Computed values

r²SCAN on r²SCAN+rVV10 geometries gives a freestanding HfO₂ membrane with (101) faces and 5 cation layers, derived from the tetragonal P42/nmc polymorph (clean surfaces, relaxed under symmetry constraints at biaxial strain ε = +3%, indices of the 3.6 × 3.6 × 5.2 Å bulk cell) (remark: not checked against measurements) an energy of the equally strained crystal that it was cut from relative to the bulk monoclinic (P21/c) phase without strain of 178.3 meV per cation. LDA on r²SCAN+rVV10 geometries predicts that a free-standing (010) film of 6 cation layers cut from antipolar orthorhombic (Pbca) ZrO2 (indexed on a 10.1 × 5.3 × 5.1 Å cell, at +3% biaxial strain, bare) (remark: not checked against measurements) has an energy of the equally strained crystal that it was cut from relative to the bulk monoclinic (P21/c) phase without strain of 146.1 meV per cation. HSE06 on r²SCAN+rVV10 geometries predicts that a freestanding Hf₀.₅Zr₀.₅O₂ membrane with (100) faces and 8 cation layers, derived from the tetragonal P42/nmc polymorph (indexing cell: 3.6 × 3.6 × 5.2 Å, cation order: alternating Hf/Zr planes, biaxial strain: +3%, adsorbates: none) (remark: not checked against measurements) has an energy of the equally strained crystal that it was cut from relative to the bulk monoclinic (P21/c) phase without strain of 156.9 meV per cation.